[DFT-HSE06] RbSrCaO6I (R3): computed band gap = 4.63 eV
[r²SCAN0+SOC] Hg7S3SeTe3 (R3m) (remark: doubtful: the k-mesh, or the interpolation on it, may be too coarse): computed band gap = 0.40 eV